| crystal | system | functional | remark | mean length of the stretching bonds [Å] | Cartesian force constant between the bond's two atoms (along the bond) [eV/Å²] |
|---|---|---|---|---|---|
| bare Cu(110) | band of the Mo-O stretch of O bonded to two Cu and Mo (one mode per cell) at the reacting site after the step MoO2Cl2 → MoO2Cl* + Cl*, 1.1 nm² cell | r2SCAN+rVV10 | the product may have lower forms | 1.810 | 24.5 |